DFT results

We ran strained cells' levels (r2SCAN, without spin-orbit coupling) on Mg₂Cd₃TeS₄ (space group Cmc2₁) (temperature: 900, bands: hse06, carriers: electrons, doping: 19) and found that its CBM deformation potential E_def is 3.5 eV.

We ran strained cells' levels (r2SCAN, without spin-orbit coupling) on hexagonal GaTe (space group P63/mmc) and found that its CBM deformation potential E_def is 2.6 eV.

We ran strained cells' levels (r2SCAN, without spin-orbit coupling) on wurtzite CdSe (space group P6₃mc) and found that its CBM deformation potential E_def is 4.2 eV.

We ran strained cells' levels (r2SCAN, without spin-orbit coupling) on defect chalcopyrite ZnIn₂Te₄ and found that its CBM deformation potential E_def is 4.0 eV.

We ran strained cells' levels (r2SCAN, without spin-orbit coupling) on ZnBeSe₂ (space group I-42d) and found that its CBM deformation potential E_def is 5.1 eV.

We ran strained cells' levels (r2SCAN, without spin-orbit coupling) on SrSnI4 (space group C2/m) and found that its CBM deformation potential E_def is 2.1 eV.

We ran strained cells' levels (r2SCAN, without spin-orbit coupling) on La₃GaO₆ (space group Cmc2₁) and found that its CBM deformation potential E_def is 1.5 eV.

When ZnGeAsP (space group I2₁2₁2₁) is calculated with strained cells' levels (r2SCAN, without spin-orbit coupling), the CBM deformation potential E_def is 5.8 eV.

When Cu₂MgSiTe₄ (space group I-42m) is calculated with strained cells' levels (r2SCAN, without spin-orbit coupling), the CBM deformation potential E_def is 3.3 eV.

When HgBeS₂ (space group I-42d) is calculated with strained cells' levels (r2SCAN, without spin-orbit coupling), the CBM deformation potential E_def is 4.3 eV.

When CdBeSe₂ (space group I-42d) (temperature: 600, bands: hse06, carriers: electrons, doping: 19) is calculated with strained cells' levels (r2SCAN, without spin-orbit coupling), the CBM deformation potential E_def is 4.9 eV.

When AgCuCdSiSe₄ (space group I-4) (temperature: 600, bands: hse06, carriers: electrons, doping: 19) is calculated with strained cells' levels (r2SCAN, without spin-orbit coupling), the CBM deformation potential E_def is 5.5 eV.

We ran strained cells' levels (r2SCAN, without spin-orbit coupling) on Bi2MgTe4 (space group R-3m) and found that its CBM deformation potential E_def is 2.4 eV.

When CdZnTe2 (space group I-42d) is calculated with strained cells' levels (r2SCAN, without spin-orbit coupling), the CBM deformation potential E_def is 6.6 eV.

When TlYTe₂ (space group R-3m) is calculated with strained cells' levels (r2SCAN, without spin-orbit coupling), the CBM deformation potential E_def is 2.0 eV.

We ran strained cells' levels (r2SCAN, without spin-orbit coupling) on Lu₃CuGeSe₇ (space group P6₃) and found that its CBM deformation potential E_def is 2.1 eV.

When ZB GaAs is calculated with strained cells' levels (r2SCAN, without spin-orbit coupling), the CBM deformation potential E_def is 9.2 eV.

We ran strained cells' levels (r2SCAN, without spin-orbit coupling) on Ca₂Ni₃O₈ (space group C2/m) and found that its CBM deformation potential E_def is 1.5 eV.

When ordered Ge₀.₅Si₀.₅O₂ (space group I-4) is calculated with strained cells' levels (r2SCAN, without spin-orbit coupling), the CBM deformation potential E_def is 0.8 eV.

When wurtz-stannite Cu₂MgSiS₄ is calculated with strained cells' levels (r2SCAN, without spin-orbit coupling), the CBM deformation potential E_def is 4.9 eV.

When Hg₂ZnTe₂S (space group Cmc2₁) is calculated with strained cells' levels (r2SCAN, without spin-orbit coupling), the CBM deformation potential E_def is 6.1 eV.

We ran strained cells' levels (r2SCAN, without spin-orbit coupling) on hexagonal Y2O2S (space group P-3m1) and found that its CBM deformation potential E_def is 0.7 eV.

When ZnSiSb₂ (space group I-42d) is calculated with strained cells' levels (r2SCAN, without spin-orbit coupling), the CBM deformation potential E_def is 3.3 eV.

When CaSn₄Te₅ (space group R-3m) (temperature: 900, bands: hse06, carriers: electrons, doping: 19) is calculated with strained cells' levels (r2SCAN, without spin-orbit coupling), the CBM deformation potential E_def is 3.6 eV.

We ran strained cells' levels (r2SCAN, without spin-orbit coupling) on SnTe (space group Pnma) (temperature: 600, bands: hse06, carriers: electrons, doping: 19) and found that its CBM deformation potential E_def is 4.4 eV.

When Ba₃ThSe₇ (space group Imm2) is calculated with strained cells' levels (r2SCAN, without spin-orbit coupling), the CBM deformation potential E_def is 3.9 eV.

When Sr₃Ga₂O₆ (space group I4/mmm) is calculated with strained cells' levels (r2SCAN, without spin-orbit coupling), the CBM deformation potential E_def is 4.1 eV.

We ran strained cells' levels (r2SCAN, without spin-orbit coupling) on Cd4TeSe3 (space group I-42m) (temperature: 300, bands: hse06, carriers: electrons, doping: 19) and found that its CBM deformation potential E_def is 4.2 eV.

When MgZnSeS (space group P3m1) is calculated with strained cells' levels (r2SCAN, without spin-orbit coupling), the CBM deformation potential E_def is 4.6 eV.

We ran strained cells' levels (r2SCAN, without spin-orbit coupling) on Li₂SnS₃ (space group C2/c) and found that its CBM deformation potential E_def is 1.2 eV.

We ran strained cells' levels (r2SCAN, without spin-orbit coupling) on RbF·H2O (space group Pnma) and found that its CBM deformation potential E_def is 3.5 eV.

When Ag₂InGaS₄ (space group I-4) is calculated with strained cells' levels (r2SCAN, without spin-orbit coupling), the CBM deformation potential E_def is 4.8 eV.